Formula  Space group  System  Method  Remark  Result
α-cristobalite SiO$_2$(101) with a single-silanol density of 4.9 × 10^14 cm⁻²  -  etch step (*O)2SiF2 + HF(g) → (*O)SiF3 + *OH (HF breaking the Si-O back bond, with a neighbouring group of the surface as the proton's relay; once the site has reacted with 1 HF), 1.63 nm² surface cell  r2SCAN+rVV10  -  Bader charge of the reacting Si atom at the transition state 3.39 e; Bader charge of the reacting F atom at the transition state -0.85 e
clean Rh(111) surface  -  Cl atom (bonded to Al, and to Rh of the surface; one of 2 alike) of intact adsorbed AlCl3, surface coverage 1.01 nm⁻²  r2SCAN ΔSCF on r2SCAN+rVV10 geometries  not checked against measurements; at best metastable, as a reacted form is lower  core-level Cl 2p3/2 binding-energy shift (relative to Cl bonded to Al in gaseous AlCl3, after adding the adsorbate-free surface's work function) -2.77 eV; initial-state part of the Cl 2p3/2 shift (relative to Cl bonded to Al in gaseous AlCl3, after adding the adsorbate-free surface's work function) 0.30 eV; final-state (screening) part of the Cl 2p3/2 shift (relative to Cl bonded to Al in gaseous AlCl3, after adding the adsorbate-free surface's work function) -3.07 eV
a-InGaZnO$_4$ cooled at a rate of 270 × 10¹² K/s  -  O atom (bonded to 1 In, 1 Ga and 2 Zn; 3.05 Å from the defect) at an O vacancy holding one H (charge +1; as H on metal; the missing O was bonded to 2 In and 2 Zn; nearest metals Zn at 2.0 Å, Zn at 2.0 Å, In at 2.1 Å, Zn at 3.2 Å and Ga at 3.3 Å)  LAK on r2SCAN geometries  such values missed their lab check; a learned potential made the glass; includes a lasting rearrangement of the glass  quadrupole coupling C_Q of ¹⁷O -1.69 MHz
H/Si(110) (1 H on each first-layer Si)  -  SiH3Cl adsorbed, 1.25 nm² supercell  r2SCAN+rVV10  not checked against measurements  molecular adsorption energy (negative if bound) -0.21 eV
180° domain wall on the (10-10) plane in wurtzite Al$_{0.870}$B$_{0.130}$N  -  IDB*-type inversion domain wall (zigzag), one random occupation of a 216-site cell  r2SCAN+rVV10  -  mean bond length of Al (inside a domain) 1.882 Å; mean bond length of B (inside a domain) 1.651 Å; mean bond length of Al (at the wall) 1.877 Å; mean bond length of B (at the wall) 1.632 Å
reaction WO$_2$I$_2$(g) → WOI$_2$(g) + O(g)  -  -  ωB97M-V//ωB97X-D3(BJ)  not checked against measurements  bond dissociation energy at 0 K 6.75 eV
GaAs  F-43m, no. 216  under uniaxial tension along [111], all other stress components relaxed  RPBE  -  true tensile stress (at 14% tensile strain) 9.56 GPa; true tensile stress (at 15% tensile strain) 9.55 GPa; true tensile stress (at 16.2% tensile strain) 9.24 GPa; true tensile stress (at 17.5% tensile strain) 8.78 GPa
unsupported ultrathin film of rutile-phase TiO$_2$ (P42/mnm) consisting of 4 cation planes parallel to (110)  -  1 adsorbed H$_2$O per face in a 2×1 cell (38 Å²)  HSE06 on r2SCAN+rVV10 geometries  not checked against measurements; these methods wrongly put other TiO2 phases below rutile  energy relative to the bulk rutile (P42/mnm) phase and free H2O at 0 K 57.2 meV per cation